Simulation summary

1. diamond cubic Si [Fd-3m], Al on Si's site next to Al on Si's site, charge -1, spin 1/2, about D3d symmetry, nucleus: Si with 4 Si at 2.36 Å, 4.37 Å from the atom with the most spin, mean of 6 alike: r2SCAN on HSE06 geometries local spin population from Voronoi analysis -0.001 electrons
2. monoclinic hafnium(IV) oxide [#14], substitutional Mo impurity at the Hf site (Mo_Hf), charge -2, spin 1, about C1 symmetry, nucleus: Hf with 7 O at 1.99 to 2.28 Å, 3.93 Å from the atom with the most spin: PBEsol on HSE06 geometries (remark: this charge is never the stable one) local spin population from Voronoi analysis 0.013 electrons
3. 4H-carborundum, substitutional Ti impurity at the Si site neighboring a Si vacancy defect (Ti_Si–v_Si), 4H polytype, charge -3, spin 1/2, on the hexagonal site of Si and the quasi-cubic site of Si, about C1 symmetry, nucleus: Ti with 4 C at 1.85 to 2.19 Å, part of the defect, 4.32 Å from the atom with the most spin: DD-PBE0 on HSE06 geometries local spin population from Voronoi analysis 0.005 electrons
4. β-trisilicon tetranitride, substitutional P impurity at the N site (P_N), charge -1, spin 1/2, on the N site with 3 Si at a mean 1.74 Å, about C1 symmetry, nucleus: Si with 3 N at 1.75 to 1.76 Å, 1 P at 2.18 Å and 1 Si at 2.45 Å, with the most spin: hybrid DFT (HSE06) (remark: this charge is never the stable one) local spin population from Voronoi analysis 0.326 electrons, net s-electron spin within the atom's projector augmented-wave sphere 0.030 electrons, site-projected net spin of p character (PAW sphere) 0.088 electrons, d-projected spin magnetization within the atom's PAW sphere 0.044 electrons